Calculated properties

r2SCAN+rVV10//rev-vdW-DF2 run on the reaction HF* → F* + H* on Ir(100) (remark: the same calculation in rev-vdW-DF2 missed its lab check) finished: activation barrier from the adsorbed reactant = 0.40 eV, energy of the transition state relative to the gas-phase reactant = 0.16 eV
r2SCAN+rVV10 run on α-cristobalite SiO2(101) surface with 4.9 single silanol groups per nm², gain peak (mostly the antisymmetric C-H stretch of CH3 bonded to Si) in the infrared difference spectrum (after less before, reacting groups only, field normal to the surface, 20 cm-1 line width) of the step O-H* + SiMe3(NMe2) → O-SiMe3* + HNMe2, 1.6 nm² per periodic cell (remark: not checked against measurements; the product may have lower forms) finished: infrared intensity gained (per cell, as that of one line of the same height) = 16 km/mol
transition-state theory on rev-vdW-DF2//r2SCAN+rVV10 run on Si0.5Ge0.5(100)-2×1 with one H saturating the dangling bond of each dimer atom, etch step (*Ge)2(*GeH)Si(OH) + H2O(g) → (*Ge)2Si(OH)2 + *GeH2 (H2O breaking the Si-Ge dimer bond), at the Si atom initially bonded to one O (1.66 Å) and three Ge (2.39, 2.39, 2.46 Å), 2.46 Å bond cleaved, 1.22 nm² surface cell (remark: r2SCAN+rVV10 missed its lab check on barriers; one random arrangement of the alloy) finished: log10 of the rate constant of crossing the barrier in s⁻¹ (from the adsorbed state, 25 °C) = -7.7, log10 of the rate constant of crossing the barrier in s⁻¹ (from the adsorbed state, 250 °C) = 0.6, log10 of the rate constant of crossing the barrier in s⁻¹ (from the adsorbed state, 600 °C) = 5.1
r2SCAN-D4//ωB97X-D3(BJ) run on gas-phase dissociative electron attachment e⁻ + Ni(dmae)2 → Ni(dmae)⁻ + dmae, dmae: 2-dimethylaminoethoxo (remark: not checked against measurements; a ground state's spin is unsure) finished: thermochemical threshold energy at 0 K = 3.97 eV
RPBE//rev-vdW-DF2 run on reaction Rh(C2H4)2(acac)* → Rh(CH3C(O)CHC(CH2)O)(C2H4)2* + H* on Rh(111) precovered with 11.4 Al per nm², 1.57 nm² cell, acac: acetylacetonate (remark: the layer has a lower arrangement that the search missed; the barrier may be far too high, as the path may not begin at the reactant's lowest pose; the surface itself rearranges; the search may have missed a lower arrangement of the layer) finished: energy of the transition state relative to the gas-phase reactant = -0.47 eV
r2SCAN run on a-InGaZnO (In:Ga:Zn = 4:1:1), O atom (bonded to 2 In and 1 Ga; 3.20 Å from the defect) at an O vacancy with one H 3.5 Å away (charge -1; as H on metal; the missing O was bonded to 2 In and 1 Ga; the metals nearest to the vacant site are In at 1.7 Å, In at 1.8 Å, In at 2.1 Å, In at 3.0 Å and In at 3.6 Å) (remark: not checked against measurements; a learned potential made the glass; it may ionize in a larger cell; metals trap two of the electrons, and in HSE06 such forms are almost never as stable as charge +1; without the cell's charged background, about 0.2 eV higher per unit of positive charge; with the core hole its sign may differ) finished: initial-state O 1s binding-energy shift (relative to its element's mean in the defect-free film) = -0.28 eV, initial-state O 1s binding-energy shift (relative to the same atom without the defect) = 0.05 eV
transition-state theory with Eckart tunneling on PBE0-D3(BJ)//ωB97X-D3(BJ) run on gas-phase ligand exchange NiCl2 + CH3C(O)OH → Ni(CH3C(O)O)Cl + HCl (remark: the same calculation in ωB97M-V missed its lab check on rates; overstated, as the saddle lies below the reactants) finished: log10 of the rate constant in cm³ molecule⁻¹ s⁻¹ (100 °C, high-pressure limit) = -9.8, log10 of the rate constant in cm³ molecule⁻¹ s⁻¹ (200 °C, high-pressure limit) = -10.1, log10 of the rate constant in cm³ molecule⁻¹ s⁻¹ (300 °C, high-pressure limit) = -10.5, log10 of the rate constant in cm³ molecule⁻¹ s⁻¹ (400 °C, high-pressure limit) = -10.8
r2SCAN+rVV10 run on GaN(10-10) passivated with NH2 on Ga and H on N, one on each top-layer atom, reaction NH2* + N2H4 → NHNH2* + NH3 (surface group's replacement), in-plane supercell area 0.99 nm² finished: zero-point correction to the activation barrier (from the adsorbed state) = -0.08 eV, zero-point correction to the transition-state energy (relative to the separated reactants) = 0.00 eV, zero-point correction to the adsorption energy before reaction = 0.08 eV, zero-point correction to the reaction energy (from the separated reactants to the separated products) = -0.05 eV
ωB97X-D3(BJ) run on reactant complex of the gas-phase abstraction Rh(EtCp)(CO)2 + O → Rh(cyclo[C(CHCH3)CHCHCHCH])(CO)2 + OH, triplet electronic state finished: C-H distance (bond that the reaction breaks) = 1.10 Å, C-H Mayer bond order (bond that the reaction breaks) = 0.92, O-H distance (bond that the reaction forms) = 2.60 Å, O-H Mayer bond order (bond that the reaction forms) = 0.00
HSE06 run on baddeleyite-type hafnium dioxide, (Sr_{Hf} + S_{O}) complex, lowest-energy configuration for each charge state (remark: its two charges lie on unlike sites or axes; not checked against measurements) finished: transition level above valence band (+2/0) = 2.10 eV, pressure coefficient of the transition level's height above the valence band (+2/0) = -9 meV/GPa, pressure coefficient of the transition level's depth below the conduction band (+2/0) = 10 meV/GPa
DD-RSH-CAM run on monoclinic ScAl7N8 (Cm, #8), Mn_{i} center, chemically ordered alloy (remark: a lower state may be missing; this method missed its lab check on levels) finished: zero phonon line (electron capture at charge +3) = 4.31 eV, relaxation energy (electron capture at charge +3) = 0.63 eV, mean phonon energy (electron capture at charge +3) = 119 meV, classical barrier to nonradiative capture (electron capture at charge +3) = 5.34 eV, emission peak if radiative (electron capture at charge +3) = 3.68 eV, emission width at 300 K (electron capture at charge +3) = 0.65 eV
B3LYP-D4/C-PCM run on INT1 for aqueous H3PO4/H3O⁺ cleavage of the Si-N bond in Si(NHSiH3)(NH2)2-NHSiH3, a silicon nitride cluster model, 3 further explicit waters, etchant at 1 mol/L, its parts already together, associative path; at this point: adduct finished: Si-N distance (bond to the leaving group) = 1.722 Å, Si-O distance (new bond) = 1.702 Å, angle between the new bond and the bond to the leaving group = 118 degrees
HSE06 ΔSCF run on Si3N4 on polar Al0.25Ga0.75N surfaces, Al atom (bonded to 3 N at 1.76 to 1.89 Å; 2.2 Å from the defect's centre; 1.1 Å into the Al0.25Ga0.75N from the interface at the N face (000-1) of Al0.25Ga0.75N) at an N vacancy (charge +1; 3.3 Å into the Al0.25Ga0.75N from the interface at the N face (000-1) of Al0.25Ga0.75N) in a stack (remark: atoms' shifts narrowly missed their lab check; one small model of the interface; the frozen core made Al's shifts 12% off in test molecules) finished: core-level Al 2p binding-energy shift (relative to the same atom without the defect) = 1.01 eV
HISS run on HZO (HfZrO4) (Pc, #7), N_{O} center, 2Hf+1Zr-coordinated O site (mean 2.11 Å), net spin polarization 0 μB in the +1 charge state and 1 μB in the 0 charge state (remark: a lower electronic state was found; one charge is never the lowest (negative U); one vibration describes it poorly; from an extrapolated curve; such barriers missed their lab check, and real ones can be far lower) finished: classical capture barrier from the configuration-coordinate curves (electron capture at charge +1) = 0.05 eV, Marcus capture barrier (electron capture at charge +1) = 0.02 eV
r2SCAN run on W (Im-3m), ordered alloy with Se on 1 of 16 W sites, neutral W15Se cell of symmetry Pm-3m, in tension along [100], other stresses relaxed finished: transverse strain (perpendicular to the load and to [010], at 1% tensile strain) = -0.3 %, transverse strain (perpendicular to the load and to [010], at 2.5% tensile strain) = -0.7 %, transverse strain (perpendicular to the load and to [010], at 5% tensile strain) = -1.5 %, transverse strain (perpendicular to the load and to [010], at 7.5% tensile strain) = -2.2 %, transverse strain (perpendicular to the load and to [010], at 10% tensile strain) = -3.0 %, transverse strain (perpendicular to the load and to [010], at 12.5% tensile strain) = -3.8 %
B3LYP-D4/C-PCM run on second transition state in the aqueous cleavage of the Si-H bond of Si(SiH3)3-H (a cluster model of silicon) by HF, 2 further explicit waters, etchant at 1 mol/L, associative path; at this point: Si-H breaks and 2 H transfers finished: Si-H distance (bond to the leaving group) = 1.741 Å, magnitude of the imaginary frequency = 884 cm-1
G0W0@ωB97X-D3(BJ)//ωB97X-D3(BJ) run on gaseous C3H6, name: propene finished: binding energy of occupied level 7 (counted from the highest, with levels of like energy grouped) = 18.8 eV
rev-vdW-DF2//r2SCAN+rVV10 run on BCl3 adsorbed on H-terminated diamond(111) (one H per surface C), molecular adsorption, coverage 1.14 nm⁻² (remark: not checked against measurements) finished: adsorption energy (negative if bound) = -0.28 eV
RPBE//rev-vdW-DF2 run on conversion of adsorbed HCHO to adsorbed HCO plus adsorbed hydrogen on Ru(0001) covered beforehand by 1.3 hfac per nm², 1.59 nm² cell, hfac: hexafluoroacetylacetonate (remark: any barrier to entering the layer is left out) finished: energy of the transition state relative to the gas-phase reactant = -0.46 eV
r2SCAN run on wurtzite zinc(II) oxide (P63mc, #186), (N_{O} + Cu_{Zn}) complex, charge 0, Cs symmetry, local vibrational mode: the only one, mainly a stretch of Cu-N (remark: its lab check passed, but had no case like this; may lie within the host's longitudinal optical band) finished: isotope shift of the harmonic wavenumber (¹⁵N in place of ¹⁴N at the defect's N) = -16.6 cm-1
B2GP-PLYP-D3(BJ)//ωB97X-D3(BJ) run on gas-phase ion-pair formation e⁻ + CrO2Et2 → Cr(O)Et2⁺ (rearranged) + O⁻ + e⁻ (remark: not checked against measurements; the double hybrid and the other functionals disagree; spin-contaminated) finished: thermochemical threshold energy at 0 K = 12.32 eV
harmonic transition-state theory on optB88-vdW//rev-vdW-DF2 run on the reaction Al(CH3CH(CH2)CH3)3I* → Al(CH3CH(CH2)CH3)3* + I* on Al/Cu-terminated θ-CuAl2(101) (remark: the same calculation in rev-vdW-DF2 missed its lab check on barriers; no saddle was found on the path) finished: log10 of the forward rate constant in s⁻¹ (200 °C) = 12.4, log10 of the forward rate constant in s⁻¹ (300 °C) = 12.7, log10 of the forward rate constant in s⁻¹ (400 °C) = 13.0, log10 of the backward rate constant in s⁻¹ (300 °C, per site at unit coverages) = 9.9
r2SCAN-D4//ωB97X-D3(BJ) run on gas-phase silylation Ir(EtCp)(CO)2 + SiH4 → Ir(SiH3)(CO)2 + EtCpH, EtCpH: 1-ethylcyclopentadiene (remark: not checked against measurements) finished: reaction enthalpy at 298 K = 137.8 kJ/mol
ωB97X-D3(BJ) run on the transition state of the gas-phase ligand exchange TiH(CH3)Cp2 + SiH4 → TiH2Cp2 + SiH3CH3, singlet path finished: magnitude of the imaginary frequency = 268 cm-1, Ti-Si distance (additional bond between the two reactants) = 2.73 Å, Ti-Si Mayer bond order (additional bond between the two reactants) = 0.45, H-H distance (additional bond between the two reactants) = 1.29 Å, H-H Mayer bond order (additional bond between the two reactants) = 0.14, total Hirshfeld charge on the first reactant's atoms = 0.16 e
PBEsol on HSE06 geometries run on corundum (aluminium oxide), (Ga_{Al} + Cl_{O}) complex, 0 charge state, S = 1/2, symmetry close to C1 (remark: this charge is never the stable one) finished: net spin on all the Al atoms = 0.04 electrons, net spin on all the Cl atoms = 0.05 electrons, net spin on all the Ga atoms = 0.41 electrons, net spin on all the O atoms = 0.50 electrons
LAK ΔSCF on r2SCAN geometries run on amorphous InZnO_x (In/Zn = 1/2), Zn atom (neighbours O at 1.83, 1.92 and 1.93 Å; nearest metal Zn at 2.78 Å; 2.28 Å from the defect) at an O vacancy (charge +2; the missing O was bonded to 1 In and 3 Zn; nearest metals Zn at 2.3 Å, In at 2.4 Å, Zn at 2.8 Å, Zn at 2.9 Å and Zn at 3.0 Å) (remark: not checked against measurements; a learned potential made the glass; without the cell's charged background, about 0.2 eV higher per unit of positive charge) finished: core-level Zn 2p binding-energy shift (relative to its element's mean in the defect-free film) = 0.87 eV
PBEsol run on 8-formula-unit perovskite SrHfO3 cell containing 2 Bi in place of Sr and 1 vacant Sr site, stress-free Pm cell, most stable ordering found, pseudocubic frame with a ≤ b ≤ c, single-domain state at 0 K, strain held fixed (remark: the same calculation in r2SCAN+rVV10 missed its lab check; the cell is polar, so this may be a frozen ferroelectric's response) finished: mean static permittivity = 37.0, static permittivity along a = 43.6, static permittivity along b = 29.5, static permittivity along c = 37.8
optB88-vdW//rev-vdW-DF2 run on surface reaction CH2CCHC(CH2)OH_ads → CH2CCHC(CH2)O_ads + H_ads on NiSi(010) terminated by both Ni and Si atoms (axis convention b < a < c) (remark: not checked against measurements) finished: reaction energy (each species adsorbed separately) = -0.77 eV
rev-vdW-DF2 run on Al(CH3)Cl2(ads) → Al(CH3)Cl(ads) + Cl(ads) on Al/Cu-terminated η2-CuAl(001) in the b < c < a axis setting (remark: this method puts whole depositions too far uphill) finished: reaction energy (each species adsorbed separately) = 0.22 eV
PBEsol with a finer k-mesh on r2SCAN+rVV10 geometries run on a shorted capacitor of polar (Pca21) Hf0.5Zr0.5O2 (001) between Ta-ended TaN(111) electrodes, 8 cation planes thick, ordered alloy, rock-salt TaN strained to fit the film, abrupt single-domain model, polarization counted from cubic fluorite, with 1/2 O removed for each outermost cation at its top interface, polarized away from the top interface (remark: the same calculation in HSE06 missed its lab check; an electrode reconstructed) finished: electron barrier (interface that the polarization points away from) = 1.06 eV, electron barrier (interface that the polarization points toward) = 1.58 eV, hole barrier (interface that the polarization points away from) = 2.99 eV, hole barrier (interface that the polarization points toward) = 2.47 eV
RPBE//r2SCAN+rVV10 run on SnO2(110) (rutile, fluorinated, F coverage 9.3 nm⁻²), reaction Sn(OCH3)3* + F* + CH3OH(g) → Sn(OCH3)4* + HF(g) at a top Sn atom (originally bonded to 5 O and 1 F), 1.29 nm² slab cell (remark: not checked against measurements; a state may be metastable; sensitive to the slab's thickness) finished: reaction energy of the ligand's uptake = 0.65 eV
HSE06//r2SCAN+rVV10 run on β-Si3N4(0001) with 6.0 OH and 6.0 NH per nm², after adsorbing 0.7 HCl per nm², 1.50 nm² cell (remark: the starting surface has a lower form) finished: shift of the vacuum level from the unmodified surface (against the potential deep in the slab) = 0.44 eV